Formula, Case, Method, Result
Mo(CH3)3Cl2 + Al(CH3)3 → Mo(CH3)4Cl + Al(CH3)2Cl ligand-exchange transition state in the gas phase, doublet PES, ωB97X-D3(BJ), breaking Mo–Cl bond length 2.40 angstrom; breaking-bond Mo-Cl MBO 0.79; breaking Al–C bond length 1.99 angstrom; breaking-bond Al-C MBO 0.95; distance between the Mo and C atoms of the bond being made 3.16 angstrom; Mayer bond order between the bond-forming Mo and C atoms 0.12
vapor-phase ligand metathesis of MoO2I2 with BCl3 giving MoO2ClI and BCl2I, -, ωB97X-D3(BJ), "r_Mo–Cl (new bond in product 1) 2.24 angstrom; Mo–Cl Mayer bond order in the first product (new bond) 1.00; q_Mo (Hirshfeld, product 1) 0.82 e; d(B–I) of the new bond in the second product 2.11 angstrom; Mayer bond order between the newly bonded B and I atoms in the second product 1.32; q_Hirshfeld(B) in product 2 0.11 e"
post-reactive complex in the gas-phase reaction of MoH(O)2Cl with H2 to give MoH2(O)2 and HCl, S = 0, ωB97X-D3(BJ), Mo–Cl separation for the bond that undergoes scission in the reaction 2.67 angstrom; Mayer bond order for the molybdenum–chlorine bond that undergoes cleavage in the reaction 0.39; interatomic distance for the H–H bond that undergoes cleavage 2.44 angstrom; Mayer BO for the H-H bond that undergoes cleavage 0.00; molybdenum–hydrogen distance for the bond that the reaction forms 1.71 angstrom; Mayer bond order of the Mo–H bond formed in the reaction 0.91
entrance-channel complex of the gas-phase MoOCl3 + H2O2 → MoO(OOH)Cl2 + HCl protolysis, S = 1/2, ωB97X-D3(BJ), Mo–Cl separation for the bond that undergoes scission in the reaction 2.31 angstrom; Mayer bond order for the molybdenum–chlorine bond that undergoes cleavage in the reaction 0.91; H–O separation for the bond that undergoes scission in the reaction 0.99 angstrom; Mayer bond order for the hydrogen–oxygen bond that undergoes cleavage in the reaction 0.92; molybdenum–oxygen distance for the bond that the reaction forms 2.22 angstrom; Mayer bond order of the Mo–O bond formed in the reaction 0.35